First-principles data

At the VASP (PBEsol, Makov-Payne) level, three-coordinate oxygen vacancy neighboring tin in HfO2 at a relative chemical potential Δμ(O) of −2 eV shows a depth of the first electron of 1.80 eV, a relaxation energy of the first electron of 1.35 eV, an optical depth of the first electron of 3.15 eV, a correlation energy U of -0.512 eV and a binding energy of 0.393 eV.